According to DFT-PBE, Ga2CO (P3m1) has a bulk modulus of 129 GPa.